Computed values

Zr3TiS8, sheet | DFT-r2SCAN | average nearest-neighbor distance: 2.499 Å | geometric thickness (center to center of the outermost atoms): 2.914 Å | lattice parameter a: 6.282 Å | b lattice parameter: 7.263 Å | mean Zr–neighbor distance (6 nearest neighbors): 2.562 Å
Si2CGe (P3m1), (11-20) facet, thickness t = 6.8 Å | DFT-PBEsol | average nearest-neighbor distance: 1.996 Å | film thickness t from the outermost nuclear positions: 6.786 Å | separation of the closest pair of atoms: 1.825 Å
HfTiN2 (Pmmn), (010) facet, thickness t = 4.4 Å | DFT-r2SCAN | average nearest-neighbor distance: 2.128 Å | film thickness t from the outermost nuclear positions: 2.421 Å | separation of the closest pair of atoms: 2.107 Å
TiRuNiAl (P4mm), (110) surface, 6.5 Å film | DFT-PBE | average nearest-neighbor distance: 2.520 Å | film thickness t from the outermost nuclear positions: 4.454 Å | separation of the closest pair of atoms: 2.423 Å
TiTaRu4Al2 (R-3m), (11-20) facet, thickness t = 8.6 Å | DFT-PBEsol | average nearest-neighbor distance: 2.551 Å | film thickness t from the outermost nuclear positions: 6.588 Å | separation of the closest pair of atoms: 2.504 Å
CaMnSi (P4/nmm), (100) surface, 7.8 Å film | DFT-PBEsol | average nearest-neighbor distance: 2.511 Å | film thickness t from the outermost nuclear positions: 6.230 Å | separation of the closest pair of atoms: 2.268 Å
CsRbCl2 (P-3m1), (10-10) facet, thickness t = 12.0 Å | DFT-PBEsol | average nearest-neighbor distance: 3.230 Å | film thickness t from the outermost nuclear positions: 10.00 Å | separation of the closest pair of atoms: 3.146 Å
MgZnO2 (R-3m), (11-20) facet, thickness t = 7.4 Å | DFT (LDA) | average nearest-neighbor distance: 2.017 Å | film thickness t from the outermost nuclear positions: 5.856 Å | separation of the closest pair of atoms: 1.979 Å